Simulation summary

* PtTiS4 [P3m1]: py-sc-fermi, on r²SCAN+rVV10's energies with HSE06's band edges log10 of the dissolved donor concentration in cm⁻³ 20.9, log₁₀(n_e/cm⁻³) at 300 K 20.9, depth of E_F below the CBM at 300 K -0.06 eV